Task: estimate the GGA-PBEsol result for the (11-20) surface of L11 NiCu [R-3m] (6.2 Å film).
Answer: work function Φ 4.65 eV

Task: estimate the r²SCAN result for an ultrathin sheet of ordered NiGaS2Br1.5Cl0.5 (remark: doubtful).
Answer: work function Φ 5.72 eV

Task: estimate the LDA result for a sheet of HfVSe4 [P2/m] (1 layer).
Answer: work function Φ 5.53 eV

Q: What does revPBE give for the (11-20) CoPtOSe surface [R3m] (film thickness 4.7 Å)?
A: The work function Φ is 4.64 eV.

Q: What does GGA-PBE give for a (11-20) film of CaSi2 (about 8 Å thick, with Cd for the outermost Ca)?
A: The work function Φ is 4.77 eV.

Q: What does vdW-DF2 give for the (0 0 1) tetragonal rutile VO2 surface (film thickness 7.1 Å)?
A: The work function Φ is 5.19 eV.
Experimentally, VO2 (P21/c) has a work function of 4.81 eV.

Q: What does optB88-vdW give for an ultrathin sheet of ReSSe [P-3m1] (number of layers: 2)?
A: The work function Φ is 4.45 eV.

Task: estimate the r²SCAN result for the (1 0 0) B3Sb2As surface [Imm2] (film thickness 5.4 Å).
Answer: work function Φ 5.39 eV

Q: What does LDA give for an ultrathin sheet of GaTlSeTe [R3m] (1L)?
A: The work function Φ is 4.84 eV.

Task: estimate the LDA result for a silicon-on-antimony substitution in a sheet of BiSbSe2Te (sublattice concentration 1/7) (remark: doubtful).
Answer: work function Φ 4.88 eV

Q: What does GGA-PBE give for a sheet of VNbAs2Br2 [Cm] (1 layer) (remark: doubtful)?
A: The work function Φ is 4.09 eV.

Q: What does GGA-PBEsol give for the (0 1 0) orthorhombic NiGe surface [Pnma] (film thickness 5.2 Å)?
A: The work function Φ is 4.55 eV.

Task: estimate the r²SCAN result for the (10-10) Ni6Ge2P surface [P-62m] (film thickness 21.2 Å).
Answer: work function Φ 4.84 eV

Task: estimate the PBE+D3(BJ) result for an ultrathin sheet of SnTiS4 [C2/m] (number of layers: 2) (remark: doubtful).
Answer: work function Φ 6.33 eV

Task: estimate the GGA-PBE result for a bismuth-on-molybdenum substitution in a sheet of ordered W0.5Mo0.5S2 (25% Bi-doped).
Answer: work function Φ 5.52 eV

Q: What does GGA-PBEsol give for the (110) surface of B2 CoAl [Pm-3m] (6.0 Å film)?
A: The work function Φ is 4.91 eV.

Q: What does r2SCAN+rVV10 give for the (0 1 0) ordered Co2Hf0.5Zr0.5Si2 surface [C2/m] (film thickness 7.4 Å)?
A: The work function Φ is 4.63 eV.

Task: estimate the GGA-PBE result for the (0 1 0) ordered NiGe0.5Si0.5 surface [Pmc21] (film thickness 11.5 Å).
Answer: work function Φ 4.37 eV

Q: What does GGA-PBEsol give for a bromine-on-tellurium substitution (site 1 of 2) in a sheet of WTe2 (4.17% Br-doped)?
A: The work function Φ is 4.40 eV.

Q: What does r²SCAN give for the (1 1 1) Sn2Ir surface [Fm-3m] (film thickness 14.7 Å)?
A: The work function Φ is 4.46 eV.

Q: What does GGA-PBE give for a (001) film of In (about 13 Å thick, with Sn for the outermost In)?
A: The work function Φ is 3.93 eV.

Task: estimate the GGA-PBEsol result for the (11-20) Cu3Co surface [R-3m] (film thickness 5.0 Å).
Answer: work function Φ 4.52 eV

Q: What does r2SCAN+D4 give for the (0 0 1) Al surface [Fm-3m] (film thickness 4.0 Å)?
A: The work function Φ is 4.52 eV.
Measurements on the (001) surface of Al (Fm-3m) find a work function of 4.41 eV (fcc, (001) face).

Q: What does WC give for a (110)-oriented film of AlTi (film thickness ~10 Å, {100}-oriented with respect to the parent cubic axes)?
A: The work function Φ is 4.07 eV.